Relaxed structures from a DFT study of a Ga vacancy near the interface of HfO2 on GaN(0001)

They can include metastable forms and reference structures, such as a clean host or a free molecule. Learned potentials proposed many of the starting structures, and made any amorphous part.

A periodic cell (Ga74H4Hf36N75O73, charge +2, net moment 1 μB), relaxed in HSE06:
262
Lattice="11.4785 0 0 -0.4415 11.47 0 0.3635 -0.1144 23.3649" pbc="T T T"
N 6.795 0.494 0.058
N 9.134 2.757 0.142
N 5.94 3.469 0.083
N 10.266 7.978 0.074
N 1 10.374 0.111
N 0.74 1.889 0.157
N 7.015 8.711 0.201
N 4.197 9.427 0.196
N 9.411 11.08 0.248
N 11.205 4.929 0.321
N 8.084 5.735 0.341
N 4.864 6.496 0.251
N 1.906 7.369 0.268
N 3.772 1.032 0.373
Ga 4.557 4.649 0.737
Ga 8.829 9.222 0.673
Ga 8.543 0.96 0.78
Ga 7.646 3.893 0.848
Ga 0.552 8.552 0.781
Ga 5.881 10.146 0.836
Ga 2.844 10.668 0.771
Ga 0.189 0.129 0.895
Ga 5.492 1.73 0.867
Ga 2.416 2.267 1.001
Ga 10.851 2.941 0.972
Ga 9.78 6.379 0.962
Ga 6.658 6.964 0.975
Ga 3.569 7.725 1.041
N 8.522 0.884 2.729
N 4.507 4.662 2.719
N 8.919 9.262 2.685
N 0.12 0.106 2.806
N 5.443 1.641 2.794
N 10.736 3.135 2.846
N 7.639 3.917 2.79
N 9.821 6.218 2.835
N 0.52 8.531 2.75
N 5.862 10.083 2.787
N 2.769 10.772 2.753
N 2.351 2.373 2.875
N 1.414 5.433 2.888
N 6.715 6.958 2.872
N 3.626 7.745 2.923
Ga 6.768 0.372 3.423
Ga 3.683 1.073 3.428
Ga 8.952 2.643 3.446
Ga 5.844 3.43 3.412
Ga 2.729 4.22 3.414
Ga 4.931 6.43 3.45
Ga 1.811 7.187 3.401
Ga 10.254 8.037 3.422
Ga 7.172 8.778 3.406
Ga 4.099 9.537 3.441
Ga 1.011 10.272 3.417
Ga 9.371 11.034 3.377
Ga 0.579 1.867 3.496
Ga 11.196 4.948 3.456
Ga 8.056 5.692 3.473
N 9.368 11.033 5.335
N 6.749 0.342 5.363
N 3.652 1.084 5.367
N 0.539 1.864 5.415
N 8.937 2.625 5.388
N 5.852 3.406 5.358
N 2.761 4.157 5.393
N 11.107 4.92 5.42
N 8.044 5.694 5.404
N 4.951 6.448 5.391
N 1.841 7.235 5.391
N 10.238 7.995 5.369
N 7.168 8.755 5.362
N 4.088 9.519 5.382
N 0.983 10.276 5.368
Ga 0.09 0.067 5.992
Ga 8.506 0.836 6.007
Ga 5.42 1.613 5.973
Ga 2.325 2.372 5.98
Ga 10.693 3.145 6.041
Ga 7.612 3.904 6.009
Ga 4.518 4.666 5.998
Ga 1.416 5.437 5.98
Ga 9.809 6.212 6.026
Ga 6.712 6.977 6.008
Ga 3.61 7.729 5.982
Ga 0.525 8.49 6.008
Ga 8.922 9.262 6.015
Ga 5.849 10.026 5.996
Ga 2.753 10.774 5.994
N 11.557 0.062 7.941
N 5.415 1.599 7.915
N 2.3 2.351 7.924
N 4.52 4.661 7.941
N 3.604 7.719 7.946
N 5.833 10.012 7.944
N 2.741 10.762 7.939
N 8.496 0.821 7.961
N 10.683 3.127 8.009
N 7.611 3.897 7.959
N 1.398 5.418 7.966
N 9.79 6.205 7.983
N 6.703 6.972 7.97
N 0.5 8.473 7.965
N 8.916 9.255 7.971
Ga 3.645 1.086 8.503
Ga 5.838 3.379 8.541
Ga 2.749 4.138 8.505
Ga 0.963 10.259 8.538
Ga 6.722 0.316 8.562
Ga 0.546 1.829 8.56
Ga 8.905 2.601 8.586
Ga 11.104 4.933 8.6
Ga 8.025 5.692 8.586
Ga 4.926 6.452 8.562
Ga 1.838 7.209 8.562
Ga 10.216 7.979 8.637
Ga 7.154 8.759 8.611
Ga 4.074 9.491 8.563
Ga 9.372 11.02 8.623
N 3.653 1.082 10.431
N 6.72 0.31 10.511
N 0.559 1.815 10.537
N 5.834 3.374 10.484
N 2.767 4.109 10.453
N 7.992 5.687 10.544
N 4.887 6.446 10.525
N 1.806 7.184 10.55
N 4.061 9.485 10.528
N 0.962 10.244 10.475
N 8.883 2.583 10.571
N 11.08 4.92 10.607
N 10.199 7.968 10.607
N 7.135 8.772 10.566
N 9.383 11.02 10.588
Ga 2.35 2.329 11.027
Ga 10.684 3.093 11.039
Ga 1.43 5.348 11.022
Ga 2.73 10.783 11.01
Ga 5.402 1.594 11.1
Ga 7.565 3.899 11.095
Ga 4.518 4.639 11.067
Ga 6.668 6.989 11.092
Ga 3.563 7.723 11.149
Ga 0.49 8.501 11.107
Ga 11.599 0.015 11.189
Ga 8.461 0.765 11.154
Ga 5.8 10.044 11.191
Ga 9.72 6.206 11.28
Ga 8.89 9.249 11.325
O 2.593 10.998 12.818
O 5.332 1.492 12.902
O 2.405 2.399 12.945
O 10.608 2.754 12.882
O 1.823 5.216 12.868
O 6.36 6.995 12.929
H 8.829 9.362 12.884
O 7.564 3.872 13.01
O 4.649 4.457 12.965
O 3.374 7.852 13.047
O 0.673 8.58 13.005
O 0.404 -0.045 13.065
O 8.345 0.711 13.094
O 9.378 6.274 13.091
O 5.695 10.109 13.079
Hf 8.843 2.578 13.89
Hf 1.532 6.982 13.867
Hf 0.569 1.745 13.967
Hf 5.193 8.278 14.042
Hf 4.026 0.752 14.094
Hf 3.03 4.014 14.058
Hf 6.278 5.243 14.093
Hf 1.365 10.136 14.288
Hf 7.041 11.064 14.586
O 4.791 6.389 14.808
O 11.46 6.068 14.887
O 6.93 9.018 14.885
Hf 9.406 6.103 14.998
O 1.994 0.74 15.072
O 3.228 10.399 15.12
O 1.35 3.242 15.181
O 9.497 3.998 15.153
O 10.479 1.547 15.258
O 3.985 2.495 15.343
O 2.457 5.625 15.305
O 5.707 0.392 15.434
O 7.425 6.276 15.486
O 1.673 8.14 15.512
O 7.895 1.766 15.587
O 6.282 3.989 15.677
O -0.055 10.047 15.702
O 8.581 10.622 15.873
O 4.536 8.525 16.041
O 9.626 7.834 16.175
Hf 0.728 4.844 16.354
Hf 3.631 6.845 16.47
Hf 10.721 -0.014 16.621
Hf 5.965 2.195 16.592
Hf 7.824 8.701 16.649
Hf 2.533 2.047 16.888
Hf 4.32 10.458 16.852
Hf 9.177 2.898 16.968
Hf 0.063 8.426 17.017
O 4.802 5.433 17.139
O 6.32 10.077 17.138
O 8.984 5.102 17.209
O 0.817 1.185 17.448
O 2.29 4.106 17.378
O 11.1 3.654 17.541
Hf 6.838 5.23 17.478
O 0.119 6.322 17.622
O 3.463 0.419 17.68
O 7.348 3.149 17.801
O 7.063 7.241 17.936
O 9.833 1.242 18.017
O 4.438 2.786 17.968
O 1.594 8.899 18.11
O 10.515 9.978 18.084
O 5.915 0.679 18.168
O 3.081 6.62 18.467
O 8.121 9.415 18.709
O 4.358 9.551 18.691
Hf 3.674 4.652 18.755
Hf 10.098 5.356 18.821
Hf 11.569 2.1 19.116
Hf 6.309 10.408 19.167
O 2.259 2.482 19.349
O 5.61 4.922 19.296
O 9.886 7.297 19.347
Hf 4.343 1.268 19.479
O 8.046 5.349 19.513
Hf 2.869 8.476 19.504
O 9.959 3.396 19.561
Hf 7.814 7.497 19.837
Hf 9.608 10.341 19.876
O 11.396 0.483 20.322
O 8.27 0.028 20.366
O 6.302 8.802 20.448
O 5.615 0.028 20.611
O 5.529 2.575 20.633
O 2.525 10.004 20.693
Hf 6.644 4.432 20.844
O 3.051 4.644 20.773
O 1.225 7.26 20.76
O 11.268 9.575 20.91
O 0.348 3.042 21.118
O 3.961 7.479 21.081
O 8.974 8.748 21.094
O 2.97 1.104 21.246
O 8.044 3.009 21.196
O 10.221 5.548 21.226
Hf 10.733 7.654 21.263
Hf 7.003 1.195 21.428
O 6.848 6.431 21.415
Hf 9.952 3.624 21.55
Hf 1.142 10.974 21.466
Hf 2.262 2.936 21.57
Hf 2.534 6.372 21.889
Hf 5.63 8.008 22.148
H 9.8 11.022 22.599
H 4.047 0.966 22.722
H 8.371 5.826 22.712
N 0.928 5.066 22.92
O 3.32 3.668 23.324

A periodic cell (Ga74H4Hf36N75O73, charge +1), relaxed in HSE06:
262
Lattice="11.4785 0 0 -0.4415 11.47 0 0.3635 -0.1144 23.3649" pbc="T T T"
O 3 3.799 0.044
N 6.801 0.493 0.06
N 9.132 2.737 0.141
N 5.957 3.478 0.088
N 10.289 7.981 0.064
N 1.012 10.403 0.089
N 0.754 1.919 0.184
N 11.199 4.85 0.233
N 7.033 8.714 0.202
N 4.209 9.432 0.197
N 8.133 5.734 0.337
N 4.893 6.503 0.273
N 1.921 7.387 0.289
N 9.426 11.077 0.252
N 3.784 1.04 0.38
Ga 8.851 9.206 0.673
Ga 8.557 0.962 0.774
Ga 7.673 3.895 0.838
Ga 4.591 4.663 0.763
Ga 0.565 8.577 0.767
Ga 5.898 10.145 0.828
Ga 2.854 10.675 0.76
Ga 0.197 0.154 0.892
Ga 5.508 1.736 0.867
Ga 9.923 6.294 0.892
Ga 2.435 2.262 1.04
Ga 10.862 3.024 0.959
Ga 6.708 6.964 0.963
Ga 3.586 7.731 1.047
N 8.534 0.881 2.731
N 4.53 4.665 2.74
N 0.535 8.539 2.745
N 8.935 9.261 2.687
N 0.133 0.109 2.806
N 5.457 1.643 2.799
N 7.656 3.916 2.789
N 9.852 6.21 2.804
N 5.875 10.084 2.787
N 2.782 10.775 2.752
N 2.366 2.372 2.906
N 10.745 3.137 2.855
N 1.435 5.431 2.908
N 6.738 6.958 2.869
N 3.645 7.746 2.931
Ga 6.782 0.371 3.42
Ga 3.701 1.07 3.437
Ga 8.968 2.641 3.441
Ga 5.868 3.432 3.417
Ga 2.749 4.222 3.424
Ga 8.091 5.696 3.449
Ga 4.957 6.435 3.45
Ga 1.825 7.191 3.393
Ga 10.267 8.023 3.398
Ga 7.188 8.777 3.398
Ga 4.113 9.54 3.438
Ga 1.022 10.276 3.413
Ga 9.385 11.032 3.372
Ga 0.581 1.871 3.496
Ga 11.209 4.947 3.454
N 9.379 11.032 5.335
N 6.759 0.341 5.365
N 3.666 1.082 5.377
N 0.549 1.863 5.42
N 8.947 2.623 5.39
N 5.866 3.404 5.365
N 2.776 4.156 5.405
N 11.119 4.919 5.425
N 8.06 5.693 5.394
N 4.965 6.448 5.394
N 1.853 7.237 5.391
N 10.249 7.992 5.358
N 7.179 8.754 5.36
N 4.099 9.52 5.383
N 0.994 10.277 5.368
Ga 0.1 0.067 5.991
Ga 8.516 0.835 6.006
Ga 5.433 1.612 5.977
Ga 2.335 2.37 5.981
Ga 10.702 3.145 6.04
Ga 7.626 3.906 6.006
Ga 4.533 4.666 6.001
Ga 1.427 5.438 5.976
Ga 9.821 6.212 6.021
Ga 6.728 6.974 6.003
Ga 3.622 7.729 5.979
Ga 0.533 8.489 6.001
Ga 8.935 9.259 6.007
Ga 5.86 10.025 5.995
Ga 2.763 10.772 5.996
N 11.563 0.061 7.942
N 5.422 1.597 7.921
N 2.307 2.349 7.927
N 4.529 4.659 7.945
N 3.611 7.717 7.947
N 5.84 10.01 7.946
N 2.748 10.76 7.941
N 8.501 0.82 7.962
N 10.689 3.125 8.011
N 7.617 3.896 7.96
N 1.405 5.416 7.967
N 9.797 6.203 7.982
N 6.712 6.969 7.968
N 0.506 8.472 7.962
N 8.923 9.252 7.968
Ga 3.65 1.085 8.508
Ga 5.845 3.378 8.547
Ga 2.756 4.137 8.507
Ga 0.969 10.257 8.537
Ga 6.727 0.314 8.566
Ga 0.552 1.829 8.562
Ga 8.91 2.599 8.588
Ga 11.11 4.931 8.6
Ga 8.032 5.69 8.588
Ga 4.934 6.45 8.563
Ga 1.845 7.207 8.56
Ga 10.223 7.977 8.634
Ga 7.161 8.755 8.61
Ga 4.08 9.489 8.564
Ga 9.377 11.018 8.621
N 3.653 1.081 10.434
N 6.719 0.308 10.515
N 0.56 1.814 10.537
N 5.836 3.37 10.491
N 2.769 4.106 10.455
N 7.995 5.683 10.547
N 4.889 6.442 10.526
N 1.808 7.18 10.547
N 4.062 9.482 10.528
N 0.964 10.242 10.474
N 8.884 2.58 10.572
N 11.082 4.918 10.607
N 10.202 7.965 10.603
N 7.137 8.766 10.566
N 9.383 11.017 10.587
Ga 2.351 2.328 11.036
Ga 10.684 3.091 11.044
Ga 1.433 5.345 11.027
Ga 2.732 10.781 11.017
Ga 5.401 1.59 11.113
Ga 7.567 3.896 11.105
Ga 4.518 4.635 11.076
Ga 6.67 6.984 11.099
Ga 3.564 7.72 11.149
Ga 0.493 8.498 11.106
Ga 11.6 0.013 11.189
Ga 8.461 0.762 11.159
Ga 5.802 10.039 11.192
Ga 9.723 6.204 11.284
Ga 8.893 9.245 11.325
O 2.59 10.996 12.821
O 5.312 1.484 12.912
O 10.602 2.752 12.882
O 1.815 5.211 12.872
O 6.352 6.984 12.932
H 8.834 9.351 12.882
O 2.399 2.401 12.953
O 7.557 3.867 13.017
O 4.637 4.446 12.972
O 3.366 7.847 13.042
O 0.667 8.576 13
O 0.394 -0.045 13.058
O 8.328 0.705 13.094
O 9.381 6.275 13.092
O 5.692 10.098 13.075
Hf 8.839 2.566 13.903
Hf 1.52 6.976 13.869
Hf 0.562 1.741 13.977
Hf 5.181 8.267 14.046
Hf 4.003 0.756 14.117
Hf 3.024 4.008 14.082
Hf 6.264 5.231 14.108
Hf 1.357 10.134 14.292
Hf 7.012 11.062 14.588
O 4.776 6.383 14.81
O 11.449 6.07 14.895
O 6.909 9.014 14.888
Hf 9.394 6.099 15.004
O 1.979 0.72 15.055
O 3.223 10.39 15.119
O 10.453 1.534 15.236
O 1.34 3.238 15.196
O 9.48 3.996 15.155
O 2.448 5.63 15.302
O 5.688 0.396 15.443
O 3.963 2.5 15.374
O 7.413 6.272 15.485
O 1.668 8.139 15.509
O 7.876 1.77 15.595
O 6.26 3.987 15.693
O -0.077 10.031 15.693
O 8.555 10.613 15.854
O 4.527 8.52 16.041
O 9.607 7.831 16.175
Hf 0.723 4.847 16.364
Hf 3.61 6.855 16.48
Hf 10.693 -0.027 16.608
Hf 5.936 2.191 16.623
Hf 7.807 8.704 16.653
Hf 4.308 10.455 16.861
Hf 2.497 2.055 16.956
Hf 9.156 2.901 16.978
Hf 0.046 8.425 17.026
O 6.309 10.09 17.138
O 8.976 5.104 17.21
O 4.802 5.46 17.151
O 0.769 1.145 17.39
O 2.295 4.162 17.392
O 11.097 3.638 17.523
Hf 6.834 5.233 17.491
O 0.109 6.324 17.629
O 3.469 0.419 17.659
O 7.332 3.152 17.815
O 7.05 7.245 17.936
O 9.798 1.23 18.001
O 4.436 2.808 18.008
O 1.591 8.882 18.101
O 10.495 9.969 18.077
O 5.891 0.683 18.186
O 3.086 6.652 18.482
O 8.098 9.42 18.709
O 4.355 9.536 18.691
Hf 3.681 4.692 18.768
Hf 10.088 5.366 18.834
Hf 11.551 2.077 19.086
O 2.203 2.348 19.167
Hf 6.283 10.414 19.175
O 5.611 4.938 19.314
O 9.87 7.317 19.334
Hf 4.285 1.284 19.508
O 9.948 3.404 19.547
O 8.036 5.358 19.506
Hf 2.845 8.499 19.537
Hf 7.8 7.501 19.839
Hf 9.591 10.336 19.877
O 11.361 0.468 20.304
O 8.253 0.025 20.366
O 6.289 8.802 20.455
O 5.591 0.038 20.625
O 5.541 2.578 20.638
O 2.495 10.155 20.57
O 3.012 4.633 20.767
O 1.218 7.332 20.757
Hf 6.65 4.422 20.857
O 11.256 9.598 20.932
O 0.326 2.962 21.057
O 3.923 7.493 21.105
O 8.96 8.752 21.096
O 8.06 3.011 21.198
O 10.232 5.552 21.171
O 2.917 1.223 21.281
Hf 10.725 7.673 21.267
Hf 6.998 1.199 21.428
O 6.844 6.428 21.418
Hf 1.117 11.049 21.448
Hf 9.979 3.624 21.552
Hf 2.185 3.047 21.744
Hf 2.446 6.368 21.923
Hf 5.607 7.99 22.145
H 9.814 11.01 22.603
H 4.035 1.004 22.732
H 8.407 5.813 22.707
N 0.988 4.856 22.773

A periodic cell (Ga74H4Hf36N75O73, net moment 1 μB), relaxed in HSE06:
262
Lattice="11.4785 0 0 -0.4415 11.47 0 0.3635 -0.1144 23.3649" pbc="T T T"
O 3.013 3.755 0.044
N 11.016 4.76 0.017
N 6.802 0.464 0.07
N 5.956 3.419 0.103
N 10.292 7.946 0.067
N 1.006 10.392 0.099
N 0.755 1.882 0.196
N 9.106 2.682 0.172
N 7.037 8.687 0.213
N 4.216 9.409 0.201
N 8.103 5.699 0.33
N 4.893 6.473 0.27
N 1.928 7.404 0.305
N 9.424 11.04 0.272
N 3.782 1.004 0.381
Ga 4.596 4.625 0.75
Ga 8.854 9.165 0.677
Ga 8.557 0.929 0.786
Ga 7.67 3.852 0.837
Ga 9.939 6.206 0.831
Ga 0.557 8.566 0.768
Ga 5.906 10.12 0.821
Ga 2.849 10.643 0.756
Ga 0.191 0.137 0.905
Ga 5.503 1.691 0.881
Ga 10.865 3.035 0.92
Ga 2.433 2.23 1.031
Ga 6.704 6.939 0.958
Ga 3.594 7.709 1.05
N 8.536 0.853 2.748
N 4.538 4.641 2.738
N 8.938 9.236 2.695
N 0.134 0.088 2.82
N 5.457 1.615 2.813
N 10.755 3.122 2.836
N 7.657 3.893 2.794
N 9.859 6.182 2.77
N 0.537 8.521 2.752
N 5.878 10.062 2.79
N 2.783 10.751 2.756
N 2.372 2.35 2.905
N 1.451 5.414 2.924
N 6.742 6.935 2.87
N 3.655 7.727 2.937
Ga 6.786 0.346 3.426
Ga 3.699 1.047 3.438
Ga 8.98 2.622 3.426
Ga 5.872 3.408 3.414
Ga 2.759 4.199 3.419
Ga 11.216 4.929 3.427
Ga 8.102 5.674 3.432
Ga 4.963 6.41 3.446
Ga 1.831 7.176 3.386
Ga 10.268 7.988 3.38
Ga 7.189 8.754 3.393
Ga 4.118 9.521 3.437
Ga 1.023 10.256 3.416
Ga 9.387 11.006 3.376
Ga 0.583 1.859 3.484
N 9.381 11.014 5.342
N 6.761 0.323 5.373
N 3.666 1.064 5.381
N 0.551 1.849 5.416
N 8.953 2.606 5.385
N 5.868 3.387 5.367
N 2.782 4.137 5.407
N 11.122 4.904 5.414
N 8.065 5.677 5.386
N 4.968 6.431 5.396
N 1.858 7.226 5.393
N 10.251 7.972 5.351
N 7.18 8.738 5.361
N 4.102 9.505 5.387
N 0.997 10.262 5.374
Ga 0.102 0.054 5.988
Ga 8.52 0.82 6.002
Ga 5.433 1.596 5.976
Ga 2.336 2.354 5.978
Ga 10.706 3.132 6.031
Ga 7.631 3.891 5.996
Ga 4.536 4.649 6
Ga 1.43 5.423 5.96
Ga 9.825 6.194 6.012
Ga 6.733 6.956 5.996
Ga 3.626 7.714 5.977
Ga 0.534 8.474 5.996
Ga 8.938 9.239 6.001
Ga 5.863 10.008 5.996
Ga 2.765 10.755 5.998
N 11.564 0.052 7.942
N 5.42 1.586 7.923
N 2.308 2.338 7.928
N 4.529 4.649 7.946
N 3.614 7.707 7.948
N 5.84 9.999 7.949
N 2.749 10.75 7.945
N 8.501 0.809 7.962
N 10.69 3.116 8.007
N 7.617 3.886 7.956
N 1.406 5.408 7.96
N 9.798 6.192 7.977
N 6.713 6.958 7.965
N 0.508 8.463 7.961
N 8.925 9.241 7.965
Ga 3.65 1.074 8.513
Ga 5.845 3.366 8.544
Ga 2.755 4.128 8.503
Ga 0.97 10.248 8.539
Ga 6.727 0.304 8.566
Ga 0.552 1.82 8.56
Ga 8.912 2.59 8.581
Ga 11.113 4.923 8.593
Ga 8.034 5.68 8.581
Ga 4.936 6.441 8.562
Ga 1.846 7.198 8.557
Ga 10.225 7.966 8.63
Ga 7.163 8.745 8.607
Ga 4.08 9.48 8.569
Ga 9.378 11.007 8.618
N 3.651 1.075 10.441
N 6.716 0.304 10.516
N 0.56 1.81 10.534
N 5.831 3.362 10.489
N 2.766 4.102 10.453
N 7.994 5.679 10.541
N 4.889 6.437 10.527
N 1.809 7.178 10.546
N 4.061 9.479 10.533
N 0.964 10.241 10.477
N 8.882 2.575 10.566
N 11.082 4.914 10.602
N 10.204 7.96 10.598
N 7.138 8.762 10.563
N 9.384 11.012 10.585
Ga 2.349 2.325 11.041
Ga 10.683 3.087 11.037
Ga 1.431 5.343 11.028
Ga 2.73 10.776 11.033
Ga 5.398 1.583 11.123
Ga 7.563 3.892 11.094
Ga 4.515 4.629 11.075
Ga 6.67 6.98 11.098
Ga 0.493 8.497 11.106
Ga 11.598 0.012 11.194
Ga 8.46 0.757 11.155
Ga 3.564 7.716 11.157
Ga 5.802 10.034 11.195
Ga 9.722 6.2 11.281
Ga 8.895 9.238 11.322
O 2.585 10.995 12.838
O 5.303 1.476 12.923
O 10.595 2.756 12.873
O 1.813 5.222 12.869
O 6.356 6.995 12.929
H 8.841 9.342 12.879
O 2.394 2.409 12.955
O 7.542 3.868 12.999
O 4.628 4.45 12.969
O 3.368 7.858 13.046
O 0.66 8.589 12.998
O 0.383 -0.031 13.061
O 8.324 0.704 13.087
O 9.376 6.289 13.085
O 5.694 10.101 13.076
Hf 8.826 2.574 13.887
Hf 1.511 6.99 13.871
Hf 0.555 1.758 13.985
Hf 3.985 0.767 14.139
Hf 3.017 4.02 14.091
Hf 6.259 5.234 14.103
Hf 5.191 8.276 14.055
Hf 1.341 10.142 14.315
Hf 6.998 11.091 14.598
O 4.779 6.398 14.805
O 11.444 6.068 14.883
O 6.906 9.041 14.91
Hf 9.389 6.124 15.003
O 1.96 0.736 15.059
O 9.449 4.017 15.119
O 10.441 1.568 15.241
O 1.333 3.263 15.189
O 3.197 10.418 15.155
O 2.451 5.659 15.288
O 3.948 2.512 15.386
O 5.673 0.409 15.459
O 7.408 6.267 15.468
O 1.643 8.165 15.503
O 7.859 1.783 15.573
O 6.237 3.994 15.68
O -0.092 10.059 15.712
O 8.545 10.661 15.866
O 4.516 8.544 16.043
O 9.603 7.858 16.163
Hf 0.73 4.875 16.37
Hf 3.609 6.874 16.482
Hf 10.693 0.014 16.631
Hf 5.934 2.212 16.634
Hf 7.823 8.765 16.676
Hf 9.166 2.942 16.945
Hf 4.293 10.472 16.896
Hf 2.489 2.085 16.991
O 4.816 5.498 17.145
Hf 0.03 8.455 17.065
O 8.995 5.135 17.183
O 6.293 10.109 17.164
O 0.764 1.171 17.402
O 2.323 4.204 17.368
O 11.095 3.656 17.492
Hf 6.849 5.274 17.477
O 0.13 6.355 17.624
O 3.467 0.456 17.698
O 7.344 3.186 17.796
O 7.063 7.287 17.921
O 9.783 1.287 18.001
O 4.44 2.834 18.024
O 1.593 8.908 18.112
O 10.476 10.004 18.082
O 5.898 0.708 18.199
O 3.085 6.676 18.476
O 8.09 9.464 18.728
O 4.344 9.568 18.726
Hf 3.693 4.723 18.774
Hf 10.094 5.422 18.839
Hf 11.53 2.119 19.112
O 2.165 2.439 19.167
Hf 6.279 10.445 19.208
O 5.628 4.963 19.291
O 9.882 7.403 19.274
Hf 4.319 1.322 19.541
O 8.037 5.404 19.454
O 10.033 3.507 19.593
Hf 2.829 8.5 19.576
Hf 7.813 7.538 19.837
Hf 9.597 10.357 19.903
O 11.38 0.458 20.261
O 8.272 0.056 20.394
O 6.288 8.818 20.466
O 5.598 2.615 20.628
O 2.493 10.154 20.614
O 5.623 0.091 20.654
Hf 6.699 4.452 20.819
O 3.06 4.644 20.765
O 1.224 7.37 20.754
O 11.249 9.632 20.971
O 0.299 2.849 21.115
O 10.178 5.649 21.095
O 3.915 7.47 21.104
O 8.961 8.759 21.108
O 8.12 3.075 21.218
O 2.935 1.254 21.255
Hf 10.734 7.686 21.272
O 6.858 6.439 21.402
Hf 7.045 1.258 21.465
Hf 1.119 11.084 21.464
Hf 2.171 3.097 21.735
Hf 10.055 3.711 21.654
Hf 2.384 6.332 21.965
Hf 5.577 7.962 22.131
N 0.981 4.877 22.634
H 9.817 10.971 22.623
H 4.042 0.981 22.733
H 8.369 5.789 22.701
